DFT results

La2Fe4AsPN2 (Amm2) / HSE06 hybrid DFT / calculated band gap E_g 0.00 eV
K2RuF2Cl4 (C2/m), neutral H interstitial, 36-atom cell / N12 / total magnetic moment per cell 9.001 μB / highest spin magnetic moment among all atomic sites 1.546 μB
AgInSiSe4 (I-4) / DFT (PBEsol) / second-order elastic constant C13 26.94 GPa / second-order elastic constant C33 49.32 GPa / second-order elastic constant C44 24.46 GPa / Poisson's ratio (Voigt–Reuss–Hill average) 0.269
ZrAl2PbO6(11-20) surface (P-3m1, #164), t_film = 6.9 Å / DFT (PBEsol) / electron affinity 3.14 eV
ThCo9Si2 (I41/amd), Al substituting for Co (10-fold site), 1 in 18 / DFT (PBEsol) / a-axis lattice constant 9.629 Å / cell length c 6.214 Å / mean dopant–neighbour distance over the 10 closest atoms 2.489 Å / change in average atomic volume 1.019 %
LaCr2P2 (I4/mmm), (101) surface, 3.6 Å film / rMS-RPBEl (remark: doubtful) / workfunction 4.01 eV
Sn2Pb2MgS5(11-20) surface (R3m, #160), t_film = 6.0 Å / HSE06 hybrid DFT / mean nearest-neighbour distance 2.514 Å / slab thickness between the outermost nuclei 4.183 Å / smallest interatomic separation 2.332 Å
Al5Ni2Co2Ru (Cm, #8) / HSE06 hybrid DFT / N(E) within ~0.2 eV of E_F 0.171 states/eV per atom / spin polarization near the Fermi level 10.79 % / highest spin magnetic moment among all atomic sites 1.485 μB